DFT results

the gas-phase reaction NbBr → Nb + Br
functional: PBE0-D3(BJ)
Nb-Br distance to the leaving ligand in the reactant: 2.437 Å
total Wiberg-Mayer bond order to the leaving ligand: 1.08
relaxed force constant of the bond that breaks: 194 N/m
Bader charge on the leaving ligand in the reactant: -0.60 e
electronic dissociation energy to unrelaxed fragments: 385 kJ/mol